Simulation summary

Nb4 cluster adsorbed on monolayer MoSe2 (unreacted with the surface) was studied in r2SCAN+rVV10 (remark: this method missed its lab check), where its energy of the heaped or upright form relative to the flat-lying form equals -0.64 eV.
a 6-atom Pd cluster on the bare TiC(100) surface (unreacted with the surface) was studied in r2SCAN+rVV10 (remark: this method missed its lab check), where its energy of the heaped or upright form relative to the flat-lying form equals 0.37 eV.
Within rev-vdW-DF2, Au_3/SiO2(101) (α-cristobalite, 2.4 OSiMe3 nm⁻², 2.4 OH nm⁻²) (unreacted with the surface) (remark: the same calculation in r2SCAN+rVV10 missed its lab check; may include a change of the surface itself; an atom lies within the surface; the two forms lie at unlike depths, so it's no preference of shape; the flat form isn't level) is found to have an energy of the heaped or upright form relative to the flat-lying form of -0.18 eV.
Ru4 cluster adsorbed on monolayer MoTe2 (unreacted with the surface) was studied in rev-vdW-DF2 (remark: the same calculation in r2SCAN+rVV10 missed its lab check; rests on an intact structure that is metastable against reacting with the surface; the flat form isn't level), where its energy of the heaped or upright form relative to the flat-lying form equals -0.49 eV.
a 5-atom W cluster on bare hexagonal La2O3(0001) (unreacted with the surface) was studied in rev-vdW-DF2 (remark: the same calculation in r2SCAN+rVV10 missed its lab check; the flat form isn't level), where its energy of the heaped or upright form relative to the flat-lying form equals -0.61 eV.
Within RPBE, Zn_6 adsorbed on the (2×1) O/W(110) surface with 0.50 ML O in triply coordinated sites (unreacted with the surface) (remark: the same calculation in r2SCAN+rVV10 missed its lab check; a larger cell may hold a lower, longer shape; the flat form isn't level) is found to have an energy of the heaped or upright form relative to the flat-lying form of 0.03 eV.
Within RPBE, Fe ad-cluster of 4 atoms on Ag(111) (unreacted with the surface) (remark: the same calculation in r2SCAN+rVV10 missed its lab check) is found to have an energy of the heaped or upright form relative to the flat-lying form of -0.04 eV.
Within PBEsol, Nb_3/ZnO(10-10) (wurtzite, bare surface) (unreacted with the surface) (remark: the same calculation in r2SCAN+rVV10 missed its lab check; rests on an intact structure that is metastable against reacting with the surface; the flat form isn't level) is found to have an energy of the heaped or upright form relative to the flat-lying form of -0.49 eV.
Within r2SCAN+rVV10, Re ad-cluster of 5 atoms on Pt(111) (unreacted with the surface) (remark: this method missed its lab check; the program warned about an electronic state) is found to have an energy of the heaped or upright form relative to the flat-lying form of -0.36 eV.
a 4-atom Sb cluster on hydroxylated monoclinic HfO2(-111), with 2.3 terminal OH and 2.3 bridging OH per nm² (unreacted with the surface) was studied in r2SCAN+rVV10 (remark: this method missed its lab check; the flat form isn't level), where its energy of the heaped or upright form relative to the flat-lying form equals -0.93 eV.
a 6-atom Cu cluster on Si(100)-(2×1), with one Cl on each dimer atom (unreacted with the surface) was studied in r2SCAN+rVV10 (remark: this method missed its lab check; an atom lies within the surface; a larger cell may hold a lower, longer shape; rests on an intact structure that is metastable against reacting with the surface; the flat form isn't level), where its energy of the heaped or upright form relative to the flat-lying form equals -0.12 eV.
Within RPBE, a 6-atom Mg cluster on bare β-Mo2N(001) (unreacted with the surface) (remark: the same calculation in r2SCAN+rVV10 missed its lab check; a larger cell may hold a lower, longer shape) is found to have an energy of the heaped or upright form relative to the flat-lying form of 0.75 eV.
a 4-atom In cluster on β-Si3N4(10-10) with 4.5 NH2 and 4.5 NH per nm² (unreacted with the surface) was studied in HSE06+D3(BJ)//r2SCAN+rVV10 (remark: the same calculation in r2SCAN+rVV10 missed its lab check; may include a change of the surface itself), where its energy of the heaped or upright form relative to the flat-lying form equals 0.67 eV.
Ru3 cluster adsorbed on the clean (001) surface of monoclinic WO3 (unreacted with the surface) was studied in PBEsol (remark: the same calculation in r2SCAN+rVV10 missed its lab check; an atom lies within the surface), where its energy of the heaped or upright form relative to the flat-lying form equals 0.78 eV.
Within HSE06+D3(BJ)//r2SCAN+rVV10, Pt_6 on ML 1T-PtSe2 (unreacted with the surface) (remark: the same calculation in r2SCAN+rVV10 missed its lab check; rests on an intact structure that is metastable against reacting with the surface) is found to have an energy of the heaped or upright form relative to the flat-lying form of -0.59 eV.
Within r2SCAN+rVV10, a 3-atom Au nanocluster on a bare rutile TiO2(110) support (unreacted with the surface) (remark: this method missed its lab check; depends on the slab's thickness) is found to have an energy of the heaped or upright form relative to the flat-lying form of -0.11 eV.
Within RPBE, a 6-atom Ti cluster on the bare RuAl(110) surface (unreacted with the surface) (remark: the same calculation in r2SCAN+rVV10 missed its lab check) is found to have an energy of the heaped or upright form relative to the flat-lying form of 1.86 eV.
a 6-atom Re cluster on bare GaN(10-10) (unreacted with the surface) was studied in HSE06+D3(BJ)//r2SCAN+rVV10 (remark: the same calculation in r2SCAN+rVV10 missed its lab check; a larger cell may hold a lower, longer shape; rests on an intact structure that is metastable against reacting with the surface; the flat form isn't level), where its energy of the heaped or upright form relative to the flat-lying form equals 0.93 eV.